DFT results

SrYMg4Pt2 (space group Amm2), +2% uniaxial strain along [100], other dimensions held / r2SCAN meta-GGA / density of states within about 0.2 eV of the Fermi level: 0.541 states/eV per atom / energy relative to the unstrained cell: 2.551 meV/atom / uniaxial stress, positive in tension: 1.718 GPa
tetragonal Nb8Ru (space group I4/mmm), +0.5% uniaxial strain parallel to [100] / SG4 / density of states within about 0.2 eV of the Fermi level: 1.009 states/eV per atom
WTa2Si2C5 (space group R3m) / optB88-vdW / density of states within about 0.2 eV of the Fermi level: 0.397 states/eV per atom
orthorhombic Sc2Mn4SiGeC2 (space group Amm2), under +6.75% shear between [100] and [001] / DFT (PBEsol) / density of states within about 0.2 eV of the Fermi level: 0.644 states/eV per atom / spin polarisation near the Fermi level: 1.41 % / largest spin moment on one atom: 1.128 μB / energy relative to the unstrained cell: 13.26 meV/atom / shear stress: 4.972 GPa
tetragonal Mn4Fe2GeSi (space group P-4m2) / DFT-LDA (remark: doubtful) / density of states within about 0.2 eV of the Fermi level: 0.492 states/eV per atom / spin polarisation near the Fermi level: 55.56 % / largest spin moment on one atom: 2.230 μB
Y3RuSn3Ge2 (space group P-62m) / r2SCAN meta-GGA / density of states within about 0.2 eV of the Fermi level: 0.510 states/eV per atom
monoclinic Al3Te2Se2 (space group C2/m), in the Sc3Te2Se2 lattice / HSE06 hybrid DFT / density of states within about 0.2 eV of the Fermi level: 0.227 states/eV per atom
TiNb5B3 (space group R3), on the lattice of TiNb5C3 / DFT (PBEsol) / density of states within about 0.2 eV of the Fermi level: 0.600 states/eV per atom
rhombohedral ordered Ge0.5Si3.5C (space group R3m), under biaxial strain of -1.5% in the (11-20) plane / vdW-DF3-opt2 / density of states within about 0.2 eV of the Fermi level: 0.086 states/eV per atom
monoclinic Cu7Sn3 (space group C2/m), ε = +3% along [001], all other strain components zero / vdW-DF2 / density of states within about 0.2 eV of the Fermi level: 0.319 states/eV per atom
tetragonal Ta5Mn4Ni (space group P4/mmm), pressure: 16 GPa / DFT (PBEsol) / density of states within about 0.2 eV of the Fermi level: 0.545 states/eV per atom
Ti4CrS4 (space group I4/m), on the lattice of V4CrS4 / r2SCAN meta-GGA / density of states within about 0.2 eV of the Fermi level: 0.356 states/eV per atom
trigonal CaInVF6 (space group P312), +2% uniaxial strain parallel to [0001] / TASK / density of states within about 0.2 eV of the Fermi level: 0.923 states/eV per atom / spin polarisation near the Fermi level: 100 % / largest spin moment on one atom: 1.997 μB
rhombohedral FeNiF6 (space group R-3) / PBEsol+SOC / density of states within about 0.2 eV of the Fermi level: 0.262 states/eV per atom / largest spin moment on one atom: 3.691 μB / largest orbital moment on one atom, in size: 0.119 μB
trigonal NbCr3Al2C2 (space group P3m1) / PBEsol+SOC (remark: doubtful: the average over energy may be far from the value at the Fermi level itself, and can even change the other way) / density of states within about 0.2 eV of the Fermi level: 0.730 states/eV per atom
trigonal PbGe3C2 (space group P3m1) / DFT-LDA (remark: doubtful) / density of states within about 0.2 eV of the Fermi level: 0.130 states/eV per atom
tetragonal Pb2Cr3As2O2 (space group I-4m2), (001) in-plane biaxial strain of -3%, no out-of-plane cell relaxation / DFT (PBEsol) / density of states within about 0.2 eV of the Fermi level: 0.621 states/eV per atom / spin polarisation near the Fermi level: 49.18 % / largest spin moment on one atom: 2.533 μB / mean in-plane stress, positive in tension: -8.031 GPa
tetragonal Y4Au3Zn (space group P4/mmm), under biaxial strain of -3% in the (001) plane / HSE06 hybrid DFT / density of states within about 0.2 eV of the Fermi level: 0.516 states/eV per atom / mean in-plane stress, positive in tension: -4.130 GPa
tetragonal lanthanum monobismuthide (space group P4/mmm), pressure: 4.5 GPa / SCAN / density of states within about 0.2 eV of the Fermi level: 0.380 states/eV per atom
rhombohedral In2NP (space group R3m), pressure: 8 GPa / r2SCAN meta-GGA / density of states within about 0.2 eV of the Fermi level: 0.093 states/eV per atom
VMnAl2 (space group P4/mmm), +3% biaxial strain in the (001) plane / DFT-LDA / density of states within about 0.2 eV of the Fermi level: 0.671 states/eV per atom / mean Fermi velocity: 3.143 10⁵ m/s / spin polarisation near the Fermi level: -37.68 % / largest spin moment on one atom: 1.905 μB / magnetocrystalline anisotropy (positive for an easy axis): 0.081 meV/atom / magnetocrystalline anisotropy per volume (positive for an easy axis): 1.001 MJ/m³
tetragonal TiCo4Ge3 (space group I4/mmm), under biaxial strain of -1.2% in the (001) plane / DFT (PBEsol) / density of states within about 0.2 eV of the Fermi level: 0.843 states/eV per atom / spin polarisation near the Fermi level: -42.46 % / largest spin moment on one atom: 0.639 μB / energy relative to the unstrained cell: 0.519 meV/atom / mean in-plane stress, positive in tension: -0.045 GPa
orthorhombic ZrSn5Ga2O2 (space group Amm2) / HISS (remark: doubtful) / density of states within about 0.2 eV of the Fermi level: 0.254 states/eV per atom
monoclinic V5Al (space group C2/m) / rev-vdW-DF2 / density of states within about 0.2 eV of the Fermi level: 1.303 states/eV per atom